Computed values

transition-state theory with Eckart tunneling on r2SCAN-D4//ωB97X-D3(BJ) gives the gas-phase reaction Si(CH3)3(N(CH3)2) + SiH(OSiH3)3 → Si(CH3)3(Si(OSiH3)3) + HN(CH3)2 (second reactant: a molecular model of a hydride; surface modeled: silica) (remark: not checked against measurements) a log10 rate constant (cm3 molecule-1 s-1, 100 °C, high-P limit) of -42.4, a log10 rate constant (cm3 molecule-1 s-1, 200 °C, high-P limit) of -36.9, a log10 rate constant (cm3 molecule-1 s-1, 300 °C, high-P limit) of -33.3 and a log10 rate constant (cm3 molecule-1 s-1, 400 °C, high-P limit) of -30.7.
transition-state theory with Eckart tunneling on PW6B95-D3(BJ)//ωB97X-D3(BJ) gives the gas-phase protolysis NiCp2 + HCl → NiCpCl + CpH (remark: the same calculation in ωB97M-V missed its lab check on rates; part of the path wasn't followed, so the barrier may be higher) a log10 rate constant (cm3 molecule-1 s-1, 100 °C, high-P limit) of -20.3, a log10 rate constant (cm3 molecule-1 s-1, 200 °C, high-P limit) of -18.6, a log10 rate constant (cm3 molecule-1 s-1, 300 °C, high-P limit) of -17.4 and a log10 rate constant (cm3 molecule-1 s-1, 400 °C, high-P limit) of -16.6.
transition-state theory with Eckart tunneling on CCSD(T)//ωB97X-D3(BJ) predicts that the exchange reaction AlH(CH3)2(g) + SiH2I2(g) → Al(CH3)2I(g) + SiH3I(g) (remark: not checked against measurements; overstated, as the saddle lies below the reactants; its basis overbinds saddles with such heavy atoms, so the barrier is probably too low) has a log10 rate constant (cm3 molecule-1 s-1, 100 °C, high-P limit) of -15.1, a log10 rate constant (cm3 molecule-1 s-1, 200 °C, high-P limit) of -15.1, a log10 rate constant (cm3 molecule-1 s-1, 300 °C, high-P limit) of -15.0 and a log10 rate constant (cm3 molecule-1 s-1, 400 °C, high-P limit) of -14.9.
transition-state theory with Eckart tunneling on r2SCAN-D4//ωB97X-D3(BJ) predicts that the gas-phase protolysis Ir(MeCp)(cod) + CH3OH → Ir(CH3O)(cod) + MeCpH (MeCpH: 1-methylcyclopentadiene, cod: 1,5-cyclooctadiene) (remark: the same calculation in ωB97M-V missed its lab check on rates; part of the path wasn't followed, so the barrier may be higher) has a log10 rate constant (cm3 molecule-1 s-1, 100 °C, high-P limit) of -31.1, a log10 rate constant (cm3 molecule-1 s-1, 200 °C, high-P limit) of -26.1, a log10 rate constant (cm3 molecule-1 s-1, 300 °C, high-P limit) of -22.9 and a log10 rate constant (cm3 molecule-1 s-1, 400 °C, high-P limit) of -21.0.
transition-state theory with Eckart tunneling on PW6B95-D3(BJ)//ωB97X-D3(BJ) predicts that the gas-phase abstraction Ru(C2H5)Cp(CO)2 + NH2 → Ru(CH3CH)Cp(CO)2 + NH3 (remark: not checked against measurements) has a log10 rate constant (cm3 molecule-1 s-1, 100 °C, high-P limit) of -13.7, a log10 rate constant (cm3 molecule-1 s-1, 200 °C, high-P limit) of -13.6, a log10 rate constant (cm3 molecule-1 s-1, 300 °C, high-P limit) of -13.5 and a log10 rate constant (cm3 molecule-1 s-1, 400 °C, high-P limit) of -13.4.
transition-state theory with Eckart tunneling on ωB97M-V//ωB97X-D3(BJ) predicts that the gas-phase addition MoO2(acac)2 + SiH4 → MoH(O)(SiH3O)(acac)2 (acac: acetylacetonate) (remark: not checked against measurements; may be far slower at low pressure) has a log10 rate constant (cm3 molecule-1 s-1, 100 °C, high-P limit) of -31.9, a log10 rate constant (cm3 molecule-1 s-1, 200 °C, high-P limit) of -28.1, a log10 rate constant (cm3 molecule-1 s-1, 300 °C, high-P limit) of -25.6 and a log10 rate constant (cm3 molecule-1 s-1, 400 °C, high-P limit) of -23.8.
transition-state theory with Eckart tunneling on PBE0-D3(BJ)//ωB97X-D3(BJ) gives the exchange reaction WO2Cl2(g) + AlH3(g) → WH(O)2Cl(g) + AlH2Cl(g) (remark: not checked against measurements; in ωB97M-V at 300 °C it's limited by collisions, so only an upper bound; overstated, as the saddle lies below the reactants) a log10 rate constant (cm3 molecule-1 s-1, 100 °C, high-P limit) of -9.4, a log10 rate constant (cm3 molecule-1 s-1, 200 °C, high-P limit) of -9.3, a log10 rate constant (cm3 molecule-1 s-1, 300 °C, high-P limit) of -9.3 and a log10 rate constant (cm3 molecule-1 s-1, 400 °C, high-P limit) of -9.3.
transition-state theory with Eckart tunneling on PW6B95-D3(BJ)//ωB97X-D3(BJ) gives the exchange reaction MoOF4(g) + SiH2Cl2(g) → MoOClF3(g) + SiH2ClF(g) (remark: not checked against measurements) a log10 rate constant (cm3 molecule-1 s-1, 100 °C, high-P limit) of -21.4, a log10 rate constant (cm3 molecule-1 s-1, 200 °C, high-P limit) of -20.0, a log10 rate constant (cm3 molecule-1 s-1, 300 °C, high-P limit) of -19.0 and a log10 rate constant (cm3 molecule-1 s-1, 400 °C, high-P limit) of -18.2.
transition-state theory with Eckart tunneling on r2SCAN-D4//ωB97X-D3(BJ) predicts that the gas-phase reaction HfI4 + HOSiH2OSiH2OH → Hf(OSiH2OSiH2OH)I3 + HI (path: proton relay through the neighboring OH; second reactant: a molecular model of a pair of neighbouring silanols; surface modeled: silica) (remark: not checked against measurements; the direct proton transfer may be lower; overstated, as the saddle lies below the reactants) has a log10 rate constant (cm3 molecule-1 s-1, 100 °C, high-P limit) of -13.6, a log10 rate constant (cm3 molecule-1 s-1, 200 °C, high-P limit) of -14.1, a log10 rate constant (cm3 molecule-1 s-1, 300 °C, high-P limit) of -14.5 and a log10 rate constant (cm3 molecule-1 s-1, 400 °C, high-P limit) of -14.7.
transition-state theory with Eckart tunneling on ωB97M-V//ωB97X-D3(BJ) gives the gas-phase abstraction Ru(dmpd)2 + H → Ru(CH3C(CH2)CHC(CH2)CH2)(dmpd) + H2 (dmpd: 2,4-dimethylpentadienyl) (remark: not checked against measurements) a log10 rate constant (cm3 molecule-1 s-1, 100 °C, high-P limit) of -15.4, a log10 rate constant (cm3 molecule-1 s-1, 200 °C, high-P limit) of -14.4, a log10 rate constant (cm3 molecule-1 s-1, 300 °C, high-P limit) of -13.8 and a log10 rate constant (cm3 molecule-1 s-1, 400 °C, high-P limit) of -13.3.
transition-state theory with Eckart tunneling on PW6B95-D3(BJ)//ωB97X-D3(BJ) gives the protolytic elimination of HBr from MoO2Br2 + HI to form MoO2BrI in the gas phase (remark: the same calculation in ωB97M-V missed its lab check on rates) a log10 rate constant (cm3 molecule-1 s-1, 100 °C, high-P limit) of -21.0, a log10 rate constant (cm3 molecule-1 s-1, 200 °C, high-P limit) of -19.4, a log10 rate constant (cm3 molecule-1 s-1, 300 °C, high-P limit) of -18.3 and a log10 rate constant (cm3 molecule-1 s-1, 400 °C, high-P limit) of -17.5.
transition-state theory with Eckart tunneling on r2SCAN-D4//ωB97X-D3(BJ) predicts that the gas-phase oxidative addition PtCl2(CO) + CH3OH → PtH(CH3O)Cl2(CO) (remark: the same calculation in ωB97M-V missed its lab check on rates; may be far slower at low pressure; the pair may be trapped as a complex) has a log10 rate constant (cm3 molecule-1 s-1, 100 °C, high-P limit) of -20.7, a log10 rate constant (cm3 molecule-1 s-1, 200 °C, high-P limit) of -19.4, a log10 rate constant (cm3 molecule-1 s-1, 300 °C, high-P limit) of -18.4 and a log10 rate constant (cm3 molecule-1 s-1, 400 °C, high-P limit) of -17.8.
transition-state theory with Eckart tunneling on PW6B95-D3(BJ)//ωB97X-D3(BJ) gives the gas-phase reaction HF + Si(OSiH3)3 → H + SiF(OSiH3)3 (second reactant: a molecular model of an E′ centre, which is a threefold Si with an unpaired electron; surface modeled: silica) (remark: not checked against measurements) a log10 rate constant (cm3 molecule-1 s-1, 100 °C, high-P limit) of -21.2, a log10 rate constant (cm3 molecule-1 s-1, 200 °C, high-P limit) of -19.5, a log10 rate constant (cm3 molecule-1 s-1, 300 °C, high-P limit) of -18.4 and a log10 rate constant (cm3 molecule-1 s-1, 400 °C, high-P limit) of -17.6.
transition-state theory with Eckart tunneling on ωB97M-V//ωB97X-D3(BJ) gives the protolytic ligand substitution of TiBr4(g) with (CH3)3CNH2(g) that produces Ti((CH3)3CNH)Br3(g) and releases HBr(g) (remark: this method missed its lab check on rates) a log10 rate constant (cm3 molecule-1 s-1, 100 °C, high-P limit) of -21.9, a log10 rate constant (cm3 molecule-1 s-1, 200 °C, high-P limit) of -20.4, a log10 rate constant (cm3 molecule-1 s-1, 300 °C, high-P limit) of -19.5 and a log10 rate constant (cm3 molecule-1 s-1, 400 °C, high-P limit) of -18.7.
transition-state theory with Eckart tunneling on PBE0-D3(BJ)//ωB97X-D3(BJ) gives the exchange reaction Ga(CH3)3(g) + BCl3(g) → Ga(CH3)2Cl(g) + BCl2CH3(g) (remark: not checked against measurements) a log10 rate constant (cm3 molecule-1 s-1, 100 °C, high-P limit) of -17.7, a log10 rate constant (cm3 molecule-1 s-1, 200 °C, high-P limit) of -17.0, a log10 rate constant (cm3 molecule-1 s-1, 300 °C, high-P limit) of -16.5 and a log10 rate constant (cm3 molecule-1 s-1, 400 °C, high-P limit) of -16.2.
transition-state theory with Eckart tunneling on r2SCAN-D4//ωB97X-D3(BJ) predicts that the gas-phase reaction WCl5 + Si(OH)(CH3)(OSiH3)2 → W(OSi(CH3)(OSiH3)2)Cl4 + HCl (second reactant: a molecular model of a silanol beside a methyl; surface modeled: a low-k organosilicate) (remark: not checked against measurements; overstated, as the saddle lies below the reactants; strong spin-orbit coupling is left out) has a log10 rate constant (cm3 molecule-1 s-1, 100 °C, high-P limit) of -13.8, a log10 rate constant (cm3 molecule-1 s-1, 200 °C, high-P limit) of -14.4, a log10 rate constant (cm3 molecule-1 s-1, 300 °C, high-P limit) of -14.8 and a log10 rate constant (cm3 molecule-1 s-1, 400 °C, high-P limit) of -15.0.
transition-state theory with Eckart tunneling on r2SCAN-D4//ωB97X-D3(BJ) predicts that the gas-phase ligand exchange MoF6 + BH3 → MoHF5 + BH2F (remark: not checked against measurements) has a log10 rate constant (cm3 molecule-1 s-1, 100 °C, high-P limit) of -14.9, a log10 rate constant (cm3 molecule-1 s-1, 200 °C, high-P limit) of -14.3, a log10 rate constant (cm3 molecule-1 s-1, 300 °C, high-P limit) of -14.0 and a log10 rate constant (cm3 molecule-1 s-1, 400 °C, high-P limit) of -13.7.
transition-state theory with Eckart tunneling on ωB97M-V//ωB97X-D3(BJ) predicts that the silyl-transfer reaction Ga(CH3)3 + SiHCl3 → Ga(SiCl3)(CH3)2 + CH4 in the gas phase (remark: not checked against measurements) has a log10 rate constant (cm3 molecule-1 s-1, 100 °C, high-P limit) of -33.1, a log10 rate constant (cm3 molecule-1 s-1, 200 °C, high-P limit) of -29.3, a log10 rate constant (cm3 molecule-1 s-1, 300 °C, high-P limit) of -26.7 and a log10 rate constant (cm3 molecule-1 s-1, 400 °C, high-P limit) of -24.9.
transition-state theory with Eckart tunneling on PBE0-D3(BJ)//ωB97X-D3(BJ) gives the gas-phase reaction Hf(MeCp)2(CH3)2 + HOSiH2OSiH2OH → Hf(OSiH2OSiH2OH)(MeCp)(CH3)2 + MeCpH (path: direct proton transfer from the second OH; second reactant: a molecular model of a pair of neighbouring silanols; surface modeled: silica; MeCpH: 1-methylcyclopentadiene) (remark: not checked against measurements; part of the path wasn't followed, so the barrier may be higher) a log10 rate constant (cm3 molecule-1 s-1, 100 °C, high-P limit) of -27.7, a log10 rate constant (cm3 molecule-1 s-1, 200 °C, high-P limit) of -25.6, a log10 rate constant (cm3 molecule-1 s-1, 300 °C, high-P limit) of -24.2 and a log10 rate constant (cm3 molecule-1 s-1, 400 °C, high-P limit) of -23.1.
transition-state theory with Eckart tunneling on r2SCAN-D4//ωB97X-D3(BJ) (ωB97X-V for some structures) predicts that the gas-phase reaction MoOCl4 + Si(OH)(CH3)(OSiH3)2 → Mo(OSi(CH3)(OSiH3)2)(OH)Cl4 (second reactant: a molecular model of a silanol beside a methyl; surface modeled: a low-k organosilicate) (remark: not checked against measurements) has a log10 rate constant (cm3 molecule-1 s-1, 100 °C, high-P limit) of -25.8, a log10 rate constant (cm3 molecule-1 s-1, 200 °C, high-P limit) of -24.0, a log10 rate constant (cm3 molecule-1 s-1, 300 °C, high-P limit) of -22.8 and a log10 rate constant (cm3 molecule-1 s-1, 400 °C, high-P limit) of -21.9.
transition-state theory with Eckart tunneling on ωB97M-V//ωB97X-D3(BJ) gives the gas-phase reaction SiCl3(CH2CH2CH3) + SiF(OH)(OSiH3)2 → SiCl2(CH2CH2CH3)(OSiF(OSiH3)2) + HCl (second reactant: a molecular model of a silanol beside a fluoride; surface modeled: silica) (remark: not checked against measurements; part of the path wasn't followed, so the barrier may be higher) a log10 rate constant (cm3 molecule-1 s-1, 100 °C, high-P limit) of -26.4, a log10 rate constant (cm3 molecule-1 s-1, 200 °C, high-P limit) of -24.5, a log10 rate constant (cm3 molecule-1 s-1, 300 °C, high-P limit) of -23.3 and a log10 rate constant (cm3 molecule-1 s-1, 400 °C, high-P limit) of -22.4.
transition-state theory with Eckart tunneling on r2SCAN-D4//ωB97X-D3(BJ) gives the gas-phase protolysis Ir(acac)(cod) + N2H4 → Ir(NH2NH)(cod) + Hacac (Hacac: acetylacetone (enol), acac: acetylacetonate, cod: 1,5-cyclooctadiene) (remark: the same calculation in ωB97M-V missed its lab check on rates) a log10 rate constant (cm3 molecule-1 s-1, 100 °C, high-P limit) of -23.6, a log10 rate constant (cm3 molecule-1 s-1, 200 °C, high-P limit) of -21.6, a log10 rate constant (cm3 molecule-1 s-1, 300 °C, high-P limit) of -20.4 and a log10 rate constant (cm3 molecule-1 s-1, 400 °C, high-P limit) of -19.5.
transition-state theory with Eckart tunneling on PW6B95-D3(BJ)//ωB97X-D3(BJ) predicts that the exchange reaction Nb(CH3)3Cl2(g) + Si2H6(g) → NbH(CH3)2Cl2(g) + CH3SiH2SiH3(g) (remark: not checked against measurements) has a log10 rate constant (cm3 molecule-1 s-1, 100 °C, high-P limit) of -30.0, a log10 rate constant (cm3 molecule-1 s-1, 200 °C, high-P limit) of -26.9, a log10 rate constant (cm3 molecule-1 s-1, 300 °C, high-P limit) of -24.9 and a log10 rate constant (cm3 molecule-1 s-1, 400 °C, high-P limit) of -23.5.
transition-state theory with Eckart tunneling on PBE0-D3(BJ)//ωB97X-D3(BJ) predicts that the exchange reaction Si(OCH3)4(g) + SiH2Cl2(g) → SiCl(OCH3)3(g) + SiH2ClOCH3(g) (remark: not checked against measurements; part of the path wasn't followed, so the barrier may be higher) has a log10 rate constant (cm3 molecule-1 s-1, 100 °C, high-P limit) of -28.9, a log10 rate constant (cm3 molecule-1 s-1, 200 °C, high-P limit) of -26.1, a log10 rate constant (cm3 molecule-1 s-1, 300 °C, high-P limit) of -24.2 and a log10 rate constant (cm3 molecule-1 s-1, 400 °C, high-P limit) of -22.9.
transition-state theory with Eckart tunneling on ωB97M-V//ωB97X-D3(BJ) gives the silyl-transfer reaction SnCl4 + SiHCl3 → Sn(SiCl3)Cl3 + HCl in the gas phase (remark: not checked against measurements) a log10 rate constant (cm3 molecule-1 s-1, 100 °C, high-P limit) of -45.9, a log10 rate constant (cm3 molecule-1 s-1, 200 °C, high-P limit) of -39.3, a log10 rate constant (cm3 molecule-1 s-1, 300 °C, high-P limit) of -35.0 and a log10 rate constant (cm3 molecule-1 s-1, 400 °C, high-P limit) of -31.9.
transition-state theory with Eckart tunneling on r2SCAN-D4//ωB97X-D3(BJ) gives the silyl-transfer reaction CrO2Cl2 + Si2H6 → CrO2(SiH3)Cl + SiH3Cl in the gas phase (remark: not checked against measurements) a log10 rate constant (cm3 molecule-1 s-1, 100 °C, high-P limit) of -35.9, a log10 rate constant (cm3 molecule-1 s-1, 200 °C, high-P limit) of -31.4, a log10 rate constant (cm3 molecule-1 s-1, 300 °C, high-P limit) of -28.5 and a log10 rate constant (cm3 molecule-1 s-1, 400 °C, high-P limit) of -26.4.
transition-state theory with Eckart tunneling on PBE0-D3(BJ)//ωB97X-D3(BJ) predicts that the gas-phase ligand exchange SiBr4 + Si2H6 → SiHBr3 + SiH3SiH2Br (remark: not checked against measurements) has a log10 rate constant (cm3 molecule-1 s-1, 100 °C, high-P limit) of -35.9, a log10 rate constant (cm3 molecule-1 s-1, 200 °C, high-P limit) of -31.3, a log10 rate constant (cm3 molecule-1 s-1, 300 °C, high-P limit) of -28.3 and a log10 rate constant (cm3 molecule-1 s-1, 400 °C, high-P limit) of -26.2.
transition-state theory with Eckart tunneling on r2SCAN-D4//ωB97X-D3(BJ) predicts that the exchange reaction TiCl4(g) + Al(C2H5)3(g) → Ti(C2H5)Cl3(g) + Al(C2H5)2Cl(g) (remark: not checked against measurements; overstated, as the saddle lies below the reactants) has a log10 rate constant (cm3 molecule-1 s-1, 100 °C, high-P limit) of -13.4, a log10 rate constant (cm3 molecule-1 s-1, 200 °C, high-P limit) of -13.9, a log10 rate constant (cm3 molecule-1 s-1, 300 °C, high-P limit) of -14.2 and a log10 rate constant (cm3 molecule-1 s-1, 400 °C, high-P limit) of -14.3.
transition-state theory with Eckart tunneling on PBE0-D3(BJ)//ωB97X-D3(BJ) gives the gas-phase ligand exchange Co(acac)2 + BH3 → CoH(acac) + BH2OC(CH3)(CHC(CH3)(O)) (acac: acetylacetonate) (remark: not checked against measurements) a log10 rate constant (cm3 molecule-1 s-1, 100 °C, high-P limit) of -14.7, a log10 rate constant (cm3 molecule-1 s-1, 200 °C, high-P limit) of -14.5, a log10 rate constant (cm3 molecule-1 s-1, 300 °C, high-P limit) of -14.3 and a log10 rate constant (cm3 molecule-1 s-1, 400 °C, high-P limit) of -14.1.
transition-state theory with Eckart tunneling on r2SCAN-D4//ωB97X-D3(BJ) predicts that the protolytic elimination of HCl from Al(CH3)2Cl + HI to form Al(CH3)2I in the gas phase (remark: the same calculation in ωB97M-V missed its lab check on rates) has a log10 rate constant (cm3 molecule-1 s-1, 100 °C, high-P limit) of -11.7, a log10 rate constant (cm3 molecule-1 s-1, 200 °C, high-P limit) of -11.8, a log10 rate constant (cm3 molecule-1 s-1, 300 °C, high-P limit) of -12.0 and a log10 rate constant (cm3 molecule-1 s-1, 400 °C, high-P limit) of -12.1.
transition-state theory with Eckart tunneling on CCSD(T)//ωB97X-D3(BJ) gives the gas-phase addition MoO2Cl2 + Si2H6 → MoO(SiH3O)(SiH3)Cl2 (remark: not checked against measurements; may be far slower at low pressure; its basis overbinds saddles with such heavy atoms, so the barrier is probably too low) a log10 rate constant (cm3 molecule-1 s-1, 100 °C, high-P limit) of -33.8, a log10 rate constant (cm3 molecule-1 s-1, 200 °C, high-P limit) of -29.8, a log10 rate constant (cm3 molecule-1 s-1, 300 °C, high-P limit) of -27.1 and a log10 rate constant (cm3 molecule-1 s-1, 400 °C, high-P limit) of -25.3.
transition-state theory with Eckart tunneling on PW6B95-D3(BJ)//ωB97X-D3(BJ) gives the protolytic ligand substitution of NbCl5(g) with (CH3)2NNH2(g) that produces Nb(CH3N(CH3)NH)Cl4(g) and releases HCl(g) (remark: the same calculation in ωB97M-V missed its lab check on rates; overstated, as the saddle lies below the reactants) a log10 rate constant (cm3 molecule-1 s-1, 100 °C, high-P limit) of -13.6, a log10 rate constant (cm3 molecule-1 s-1, 200 °C, high-P limit) of -14.0, a log10 rate constant (cm3 molecule-1 s-1, 300 °C, high-P limit) of -14.1 and a log10 rate constant (cm3 molecule-1 s-1, 400 °C, high-P limit) of -14.2.